Relaxed structures from a DFT study of monolayer GaS on a polar monolayer of CuGaP2Se6; √3×√3 on 1×1 cells, rotated by 30°, the polar layer strained to fit

They can include metastable forms, forms that only their symmetry keeps from distorting, and reference structures, such as a clean host or a free molecule. Many lattices were held, and may come from another functional.

A free-standing sheet (1 Cu, 1 Ga, 2 P and 6 Se atoms), relaxed in r2SCAN+rVV10:
10
Lattice="5.3645 -3.0972 0 5.3645 3.0972 0 0 0 18" pbc="T T F"
Se 1.828 -1.044 7.307
Se 5.355 -0.992 7.307
Se 3.546 2.036 7.307
P 0 0 7.868
Ga 7.153 0 8.789
P 0 0 10.089
Cu 3.576 0 10.127
Se 7.071 -1.864 10.722
Se 8.808 0.862 10.722
Se 5.579 1.003 10.722

A free-standing sheet (1 Cu, 1 Ga, 2 P and 6 Se atoms), relaxed in rev-vdW-DF2:
10
Lattice="5.4006 -3.1181 0 5.4006 3.1181 0 0 0 18" pbc="T T F"
Se 1.869 -1.03 7.29
Se 5.358 -0.985 7.29
Se 3.574 2.015 7.29
P 0 0 7.855
Ga 7.201 0 8.758
P 0 0 10.097
Cu 3.6 0 10.175
Se 7.121 -1.852 10.734
Se 8.845 0.857 10.734
Se 5.637 0.995 10.734

A free-standing sheet (1 Cu, 7 Ga, 2 P, 6 S and 6 Se atoms), loosely relaxed in rev-vdW-DF2:
22
Lattice="5.4006 -3.1181 0 5.4006 3.1181 0 0 0 26" pbc="T T F"
Se 5.38 -1.111 7.075
Se 1.749 -0.986 7.075
Se 3.673 2.096 7.075
P 7.201 0 7.64
Ga 3.6 0 8.527
P 7.201 0 9.885
Cu 0 0 10.037
Se 3.512 -1.839 10.524
Se 5.237 0.843 10.524
Se 2.052 0.996 10.524
S 7.199 -2.079 14.268
S 5.402 1.041 14.268
S 9.002 1.038 14.268
Ga 0 0 15.366
Ga 3.6 0 15.359
Ga 7.201 0 15.362
Ga 0 0 17.818
Ga 3.6 0 17.813
Ga 7.201 0 17.815
S 3.6 -2.078 18.908
S 1.801 1.039 18.908
S 5.4 1.039 18.908

A free-standing sheet (1 Cu, 7 Ga, 2 P, 6 S and 6 Se atoms), loosely relaxed in rev-vdW-DF2:
22
Lattice="5.4006 -3.1181 0 5.4006 3.1181 0 0 0 26" pbc="T T F"
Se 5.378 -1.104 7.355
Se 1.755 -0.987 7.355
Se 3.668 2.091 7.355
P 7.201 0 7.925
Ga 3.6 0 8.815
Cu 0 0 10.241
P 7.201 0 10.173
Se 3.526 -1.848 10.8
Se 5.238 0.86 10.8
Se 2.037 0.988 10.8
S 5.402 -1.044 13.995
S 9.004 -1.036 13.995
S 7.196 2.079 13.995
Ga 3.599 -2.077 15.091
Ga 1.802 1.039 15.091
Ga 5.4 1.038 15.091
Ga 3.599 -2.077 17.544
Ga 1.802 1.04 17.544
Ga 5.4 1.037 17.544
S 1.799 -1.039 18.637
S 5.401 -1.041 18.637
S 3.602 2.08 18.637

A free-standing sheet (1 Cu, 7 Ga, 2 P, 6 S and 6 Se atoms), loosely relaxed in rev-vdW-DF2:
22
Lattice="5.4006 -3.1181 0 5.4006 3.1181 0 0 0 26" pbc="T T F"
Se 5.377 -1.106 7.348
Se 1.754 -0.986 7.348
Se 3.67 2.092 7.348
P 7.201 0 7.913
Ga 3.6 0 8.809
Cu 0 0 10.249
P 7.201 0 10.159
Se 3.519 -1.845 10.794
Se 5.239 0.852 10.794
Se 2.043 0.993 10.794
S 0 0 13.988
S 3.6 0 14.024
S 7.201 0 14
Ga 5.405 -1.045 15.098
Ga 9.004 -1.033 15.098
Ga 7.194 2.078 15.098
Ga 5.405 -1.044 17.552
Ga 9.003 -1.033 17.552
Ga 7.195 2.077 17.552
S 3.6 0 18.634
S 7.201 0 18.648
S 0 0 18.653

A free-standing sheet (1 Cu, 7 Ga, 2 P, 6 S and 6 Se atoms), loosely relaxed in rev-vdW-DF2:
22
Lattice="5.4006 -3.1181 0 5.4006 3.1181 0 0 0 26" pbc="T T F"
Se 5.377 -1.106 7.335
Se 1.754 -0.985 7.335
Se 3.67 2.092 7.335
P 7.201 0 7.901
Ga 3.6 0 8.797
P 7.201 0 10.146
Cu 0 0 10.237
Se 3.519 -1.845 10.78
Se 5.239 0.852 10.78
Se 2.043 0.993 10.78
S 0 0 13.999
S 3.6 0 14.032
S 7.201 0 14.011
Ga 7.195 -2.078 15.109
Ga 5.404 1.045 15.109
Ga 9.004 1.034 15.109
Ga 7.195 -2.077 17.562
Ga 5.405 1.044 17.562
Ga 9.003 1.034 17.562
S 3.6 0 18.645
S 0 0 18.664
S 7.201 0 18.658

A free-standing sheet (1 Cu, 7 Ga, 2 P, 6 S and 6 Se atoms), loosely relaxed in rev-vdW-DF2:
22
Lattice="5.4006 -3.1181 0 5.4006 3.1181 0 0 0 26" pbc="T T F"
Se 5.38 -1.111 7.074
Se 1.749 -0.986 7.074
Se 3.673 2.096 7.074
P 7.201 0 7.64
Ga 3.6 0 8.526
P 7.201 0 9.885
Cu 0 0 10.038
Se 3.512 -1.839 10.524
Se 5.237 0.842 10.524
Se 2.053 0.996 10.524
S 7.199 -2.079 14.268
S 5.401 1.041 14.268
S 9.002 1.038 14.268
Ga 1.801 -1.039 15.362
Ga 5.4 -1.039 15.362
Ga 3.6 2.078 15.362
Ga 1.801 -1.039 17.816
Ga 5.4 -1.039 17.816
Ga 3.6 2.078 17.816
S 3.6 -2.079 18.909
S 1.8 1.039 18.909
S 5.401 1.04 18.909

A free-standing sheet (1 Cu, 7 Ga, 2 P, 6 S and 6 Se atoms), relaxed in r2SCAN+rVV10:
22
Lattice="5.3645 -3.0972 0 5.3645 3.0972 0 0 0 26" pbc="T T F"
Se 5.338 -1.063 7.351
Se 1.775 -0.994 7.351
Se 3.616 2.058 7.351
P 7.153 0 7.917
Ga 3.576 0 8.816
P 7.153 0 10.142
Cu 0 0 10.261
Se 3.49 -1.853 10.771
Se 5.224 0.852 10.771
Se 2.015 1.001 10.771
S 5.367 -1.039 14.035
S 8.945 -1.027 14.035
S 7.146 2.066 14.035
Ga 0 0 15.12
Ga 3.576 0 15.104
Ga 7.153 0 15.109
Ga 3.576 0 17.544
Ga 7.153 0 17.547
Ga 0 0 17.554
S 1.791 -1.033 18.625
S 5.364 -1.03 18.625
S 3.574 2.063 18.625

A free-standing sheet (1 Cu, 7 Ga, 2 P, 6 S and 6 Se atoms), loosely relaxed in rev-vdW-DF2:
22
Lattice="5.4006 -3.1181 0 5.4006 3.1181 0 0 0 26" pbc="T T F"
Se 3.835 -2.122 7.06
Se 1.646 0.858 7.06
Se 5.321 1.264 7.06
Cu 7.201 0 7.627
P 3.6 0 7.701
Ga 0 0 9.032
P 3.6 0 9.947
Se 5.467 -1.036 10.512
Se 8.965 -0.984 10.512
Se 7.17 2.02 10.512
S 1.801 -1.04 14.284
S 5.401 -1.038 14.284
S 3.599 2.079 14.284
Ga 3.601 -2.079 15.379
Ga 1.8 1.039 15.379
Ga 5.401 1.04 15.379
Ga 3.601 -2.079 17.832
Ga 1.8 1.039 17.832
Ga 5.401 1.04 17.832
S 1.801 -1.04 18.925
S 5.401 -1.039 18.925
S 3.6 2.079 18.925

A free-standing sheet (1 Cu, 7 Ga, 2 P, 6 S and 6 Se atoms), loosely relaxed in rev-vdW-DF2:
22
Lattice="5.4006 -3.1181 0 5.4006 3.1181 0 0 0 26" pbc="T T F"
Se 3.836 -2.122 7.332
Se 1.645 0.857 7.332
Se 5.32 1.265 7.332
Cu 7.201 0 7.897
P 3.6 0 7.972
Ga 0 0 9.306
P 3.6 0 10.218
Se 5.474 -1.03 10.779
Se 8.956 -0.981 10.779
Se 7.173 2.011 10.779
S 0 0 14.013
S 3.6 0 14.019
S 7.201 0 14.012
Ga 5.402 -1.042 15.109
Ga 9.003 -1.037 15.109
Ga 7.198 2.079 15.109
Ga 5.402 -1.038 17.562
Ga 9 -1.039 17.562
Ga 7.201 2.077 17.562
S 0 0 18.654
S 3.6 0 18.654
S 7.201 0 18.658

A free-standing sheet (1 Cu, 7 Ga, 2 P, 6 S and 6 Se atoms), loosely relaxed in rev-vdW-DF2:
22
Lattice="5.4006 -3.1181 0 5.4006 3.1181 0 0 0 26" pbc="T T F"
Se 3.835 -2.122 7.061
Se 1.646 0.858 7.061
Se 5.321 1.264 7.061
Cu 7.201 0 7.628
P 3.6 0 7.702
Ga 0 0 9.033
P 3.6 0 9.948
Se 5.467 -1.036 10.513
Se 8.965 -0.984 10.513
Se 7.171 2.02 10.513
S 5.402 -1.037 14.283
S 8.998 -1.039 14.283
S 7.202 2.076 14.283
Ga 0 0 15.374
Ga 3.6 0 15.378
Ga 7.201 0 15.382
Ga 0 0 17.829
Ga 3.6 0 17.831
Ga 7.201 0 17.833
S 1.799 -1.038 18.924
S 5.4 -1.041 18.924
S 3.602 2.079 18.924

A free-standing sheet (1 Cu, 7 Ga, 2 P, 6 S and 6 Se atoms), loosely relaxed in rev-vdW-DF2:
22
Lattice="5.4006 -3.1181 0 5.4006 3.1181 0 0 0 26" pbc="T T F"
Se 3.836 -2.122 7.343
Se 1.645 0.857 7.343
Se 5.32 1.264 7.343
Cu 7.201 0 7.907
P 3.6 0 7.983
Ga 0 0 9.317
P 3.6 0 10.229
Se 5.474 -1.03 10.79
Se 8.957 -0.981 10.79
Se 7.172 2.011 10.79
S 0 0 14.004
S 3.6 0 14.01
S 7.201 0 14.002
Ga 7.197 -2.079 15.1
Ga 5.402 1.043 15.1
Ga 9.003 1.037 15.1
Ga 7.201 -2.077 17.553
Ga 5.402 1.038 17.553
Ga 8.999 1.039 17.553
S 0 0 18.645
S 3.6 0 18.645
S 7.201 0 18.649

A free-standing sheet (1 Cu, 7 Ga, 2 P, 6 S and 6 Se atoms), loosely relaxed in rev-vdW-DF2:
22
Lattice="5.4006 -3.1181 0 5.4006 3.1181 0 0 0 26" pbc="T T F"
Se 3.836 -2.122 7.347
Se 1.645 0.857 7.347
Se 5.32 1.265 7.347
Cu 7.201 0 7.914
P 3.6 0 7.985
Ga 0 0 9.322
P 3.6 0 10.232
Se 5.48 -1.023 10.789
Se 8.947 -0.979 10.789
Se 7.175 2.001 10.789
S 7.201 -2.077 13.997
S 5.402 1.038 13.997
S 8.999 1.039 13.997
Ga 1.801 -1.04 15.091
Ga 5.401 -1.039 15.091
Ga 3.6 2.078 15.091
Ga 1.8 -1.038 17.545
Ga 5.4 -1.04 17.545
Ga 3.602 2.078 17.545
S 3.6 -2.079 18.638
S 1.8 1.04 18.638
S 5.401 1.039 18.638

A free-standing sheet (1 Cu, 7 Ga, 2 P, 6 S and 6 Se atoms), relaxed in r2SCAN+rVV10:
22
Lattice="5.3645 -3.0972 0 5.3645 3.0972 0 0 0 26" pbc="T T F"
Se 3.786 -2.095 7.347
Se 1.657 0.865 7.347
Se 5.285 1.229 7.347
P 3.576 0 7.98
Cu 7.153 0 7.969
Ga 0 0 9.273
P 3.576 0 10.204
Se 5.409 -1.043 10.759
Se 8.927 -0.988 10.759
Se 7.121 2.031 10.759
S 7.154 -2.061 14.039
S 5.367 1.029 14.039
S 8.937 1.032 14.039
Ga 0 0 15.11
Ga 3.576 0 15.114
Ga 7.153 0 15.12
Ga 0 0 17.549
Ga 3.576 0 17.552
Ga 7.153 0 17.556
S 3.578 -2.064 18.629
S 1.788 1.031 18.629
S 5.363 1.034 18.629

A free-standing sheet (1 Cu, 7 Ga, 2 P, 6 S and 6 Se atoms), relaxed in rev-vdW-DF2:
22
Lattice="5.4006 -3.1181 0 5.4006 3.1181 0 0 0 26" pbc="T T F"
Se 5.378 -1.105 7.365
Se 1.755 -0.987 7.365
Se 3.669 2.092 7.365
P 7.201 0 7.935
Ga 3.6 0 8.824
P 7.201 0 10.183
Cu 0 0 10.251
Se 3.526 -1.848 10.811
Se 5.238 0.859 10.811
Se 2.037 0.989 10.811
S 5.403 -1.047 13.987
S 9.006 -1.033 13.987
S 7.193 2.08 13.987
Ga 0 0 15.093
Ga 3.6 0 15.073
Ga 7.201 0 15.08
Ga 0 0 17.542
Ga 3.6 0 17.529
Ga 7.201 0 17.534
S 1.803 -1.04 18.628
S 5.4 -1.036 18.628
S 3.598 2.076 18.628

A free-standing sheet (1 Cu, 7 Ga, 2 P, 6 S and 6 Se atoms), relaxed in rev-vdW-DF2:
22
Lattice="5.4006 -3.1181 0 5.4006 3.1181 0 0 0 26" pbc="T T F"
Se 3.822 -2.125 7.364
Se 1.649 0.871 7.364
Se 5.33 1.255 7.364
P 3.6 0 7.996
Cu 7.201 0 8.027
Ga 0 0 9.318
P 3.6 0 10.242
Se 5.477 -1.028 10.799
Se 8.953 -0.978 10.799
Se 7.172 2.007 10.799
S 7.202 -2.074 13.979
S 5.404 1.036 13.979
S 8.996 1.038 13.979
Ga 0 0 15.067
Ga 3.6 0 15.072
Ga 7.201 0 15.081
Ga 0 0 17.523
Ga 3.6 0 17.526
Ga 7.201 0 17.532
S 3.603 -2.078 18.62
S 1.8 1.037 18.62
S 5.399 1.041 18.62

A free-standing sheet (1 Cu, 1 Ga, 2 P and 6 Se atoms), relaxed in optB86b-vdW:
10
Lattice="5.3879 -3.1107 0 5.3879 3.1107 0 0 0 18" pbc="T T F"
Se 8.902 -1.057 7.417
Se 5.409 -0.959 7.417
Se 7.24 2.016 7.417
P 0 0 7.974
Cu 3.592 0 9.087
Ga 7.184 0 9.094
P 0 0 10.211
Se 7.241 -2.018 10.768
Se 5.408 0.96 10.768
Se 8.903 1.058 10.768

A free-standing sheet (1 Cu, 7 Ga, 2 P, 6 S and 6 Se atoms), relaxed in optB86b-vdW:
22
Lattice="5.3879 -3.1107 0 5.3879 3.1107 0 0 0 26" pbc="T T F"
Se 5.313 -1.058 7.409
Se 1.816 -0.962 7.409
Se 3.647 2.019 7.409
P 7.184 0 7.971
Cu 0 0 9.078
Ga 3.592 0 9.082
P 7.184 0 10.212
Se 3.655 -2.019 10.762
Se 1.812 0.955 10.762
Se 5.309 1.064 10.762
S 5.391 -1.041 13.937
S 8.982 -1.033 13.937
S 7.179 2.073 13.937
Ga 0 0 15.041
Ga 3.592 0 15.027
Ga 7.184 0 15.035
Ga 0 0 17.488
Ga 3.592 0 17.479
Ga 7.184 0 17.484
S 1.798 -1.037 18.579
S 5.387 -1.035 18.579
S 3.591 2.072 18.579

A free-standing sheet (1 Cu, 7 Ga, 2 P, 6 S and 6 Se atoms), relaxed in optB86b-vdW:
22
Lattice="5.3879 -3.1107 0 5.3879 3.1107 0 0 0 26" pbc="T T F"
Se 7.11 -2.052 7.409
Se 8.998 0.962 7.409
Se 5.444 1.09 7.409
P 3.592 0 7.97
Ga 0 0 9.079
Cu 7.184 0 9.089
P 3.592 0 10.212
Se 5.45 -1.094 10.762
Se 8.998 -0.955 10.762
Se 7.104 2.048 10.762
S 7.187 -2.07 13.937
S 5.39 1.033 13.937
S 8.975 1.037 13.937
Ga 0 0 15.027
Ga 3.592 0 15.035
Ga 7.184 0 15.04
Ga 0 0 17.479
Ga 3.592 0 17.484
Ga 7.184 0 17.487
S 3.594 -2.074 18.579
S 1.795 1.035 18.579
S 5.387 1.039 18.579
